gallium(III) arsenide (GaAs), Ga-on-As antisite next to a Si atom occupying an As lattice site, charge +1, spin 1, about Cs symmetry, nucleus: As with 4 Ga at 2.45 to 2.48 Å, 3.88 Å from the atom with the most spin, mean of 2 alike | PBEsol on HSE06 geometries (remark: the ground state is unsure; a mean over unlike nuclei or directions; not a gapped ground state in this method) | quadrupole coupling eQVzz/h of ⁷⁵As: 22.6 MHz | net spin on the atom (in its Voronoi cell): 0.037 electrons